First-principles data

## CoPdAgIn [Pmmm], on the lattice of PtPdAgIn
PBEsol results
D(E) averaged from about 0.2 eV below to about 0.2 eV above E_F: 1.028 states/eV per atom
Fermi-surface average of v_F: 1.825 10⁵ m/s
degree of spin polarisation around E_F: -71.48 %
maximum local spin moment: 1.391 μB

## VFeCoGa [F-43m], -0.8% biaxial strain in the (001) plane
SevenNet-0 (machine-learned potential) results
remark: without LO-TO splitting
maximum zone-center phonon frequency (no LO-TO splitting): 208 cm-1

## TaRh2Al [P4/mmm]
HSE06 results
formation energy from the elements: -1.02 eV per atom

## TlPbGaH₆ [P3m1, No. 156]
HSE06 results
wavenumber of the lowest-lying optical phonon at the Brillouin zone centre (negative if imaginary): -202.6 cm-1

## YAuSn [P6₃mc, No. 186]
HISS+SOC results
calculated bandgap: 0.00 eV

## NaCaLaBr6 [P3]
DD-RSH-CAM results
calculated bandgap: 6.22 eV

## LuSc₃B₈ [P6/mmm, No. 191]
HSE06 results
bulk modulus B_0: 196 GPa

## orthorhombic CuGeO₃, -1% biaxial strain in the (001) plane
PBEsol+DMFT results
remark: not the ground state
largest long-lived d-shell local moment in the paramagnetic state: 0.859 μB
max. d-shell μ_inst: 0.939 μB

## LaAlTa2O8 [Cmmm]
MS1 results
volume per atom: 12.5 Å3/atom

## In₃Al₄P₄As₃ [R3m, No. 160], at 1 GPa
r²SCAN+D4 results
volume per atom: 23.2 Å3/atom

## MgTaIrZn [F4̄3m, No. 216]
r²SCAN+rVV10 results
formation energy from the elements: -0.38 eV per atom

## Ga₂Al₃P₃As₂ [Imm2, No. 44]
r2SCAN results
formation energy from the elements: -0.61 eV per atom

## Ga3AlAs3Sb [Amm2]
WC results
remark: doubtful: it includes the strain energy of another functional's geometry
formation energy from the elements: -0.27 eV per atom

## ZrVI₆ [P3̄1m, No. 162]
PBEsol+SOC results
remark: not the ground state
calculated bandgap: 0.00 eV

## Sn₃SeS₅ [P3m1, No. 156], +1.5% biaxial strain in the (0001) plane
GW (G0W0 from HSE06) results
calculated bandgap: 2.06 eV

## SrGaN [P4/nmm, No. 129]
PBEsol results
lattice parameter a: 3.762 angstrom
lattice parameter c: 7.697 angstrom
crystallographic density D_x: 5.225 g/cm³
mean nearest-neighbor separation: 2.094 angstrom

## Cd4MgSe5 [I-4m2]
PBEsol results
effective mass of electrons: 0.08 m_e

## Ca₂O₂Cl₃ [C2/m, No. 12], -3% uniaxial strain along [100]
MACE-MPA-0 (machine-learned potential) results
remark: doubtful: it relaxed to a cell whose proportions differ from the given one's by over 8%; without LO-TO splitting
maximum zone-center phonon frequency (no LO-TO splitting): 1084 cm-1

## LaNbS4 [C2/c]
MS2 results
remark: doubtful: it includes the strain energy of another functional's geometry
formation energy from the elements: -1.50 eV per atom

## MgSnO₃ [P2₁/m, No. 11], -3% biaxial strain in the (001) plane
HSE06+D3(BJ) results
volume per atom: 12.8 Å3/atom

## PdC₂ [Pa3̄, No. 205]
SCAN+rVV10 results
D(E) averaged from about 0.4 eV below to about 0.4 eV above E_F: 0.304 states/eV per atom

## TaWNb2C4 [P3m1]
PBEsol results
D(E) averaged from about 0.2 eV below to about 0.2 eV above E_F: 0.635 states/eV per atom
isotropic shear modulus μ (Hill approximation): 154.5 GPa
aggregate Young's modulus Y (VRH): 399.0 GPa
single-crystal elastic constant C11: 542.7 GPa
single-crystal elastic constant C12: 193.4 GPa
single-crystal elastic constant C13: 158.4 GPa

## MgGa₂Se₃Te [P1, No. 1]
HSE06 results
calculated bandgap: 2.57 eV

## SrPdNi [Imma]
SCAN results
D(E) averaged from about 0.2 eV below to about 0.2 eV above E_F: 0.657 states/eV per atom